Within PET-OMat-S (machine-learned potential), Zr3MoN4 (Cmmm) is found to have a lowest zone-centre optic mode frequency (negative when imaginary) of -74.71 cm⁻¹.

MnZnTe2 (No. 166) was studied in WC, where its DOS within ~0.2 eV of EF equals 0.507 states/eV per atom, its average electron speed at the Fermi level equals 4.885 10⁵ m/s, its degree of spin polarisation around EF equals -3.81 % and its largest local magnetic moment (spin contribution) equals 3.617 μ_B.